Q: What does r²SCAN give for a neutral strontium monovacancy in NaSr$_3$TaO$_6$ in R$\bar{3}$c (44-atom cell, chemical potentials of the pure elements)?
A: The defect formation energy is 9.23 eV.

Q: What does rMS-RPBEl give for a neutral carbon interstitial defect in CaScSe$_2$ in P4/nmm (32-atom cell, chemical potentials of the pure elements) (remark: doubtful: it includes the strain energy of another functional's geometry)?
A: The defect formation energy is 2.21 eV.

Q: What does HSE give for a neutral Al-on-Ni antisite (6-fold site) in Ni2CuAl5 in R3m (32-atom cell, from the pure elements) (remark: doubtful: it includes the strain energy of another functional's geometry)?
A: The defect formation energy is 1.48 eV.

Task: estimate the r²SCAN result for a neutral iridium monovacancy (11-fold site) in Mg$_2$Ta$_2$Ir$_3$ in R$\bar{3}$m (28-atom cell, chemical potentials of the pure elements).
Answer: defect formation energy 3.54 eV